Calculated properties

non-crystalline In–Ga–Zn oxide with [In]:[Ga]:[Zn] = 1:2:1, In atom (bonded to 5 O; 2.95 Å from the defect) at interstitial H (charge +1; as a hydroxyl; nearest metals Ga at 2.3 Å, Ga at 2.4 Å, In at 2.8 Å, Ga at 2.9 Å and In at 3.0 Å); DFT (r2SCAN) (remark: not checked against measurements; a learned potential made the glass; includes a lasting rearrangement of the glass; without the cell's charged background, about 0.2 eV higher per unit of positive charge; with the core hole its sign may differ); In 1s XPS binding energy shift (initial-state approximation) referenced to the mean of all In sites in the defect-free film: -0.09 eV; initial-state In 1s core-level binding energy shift relative to the same atom in the defect-free structure: 0.11 eV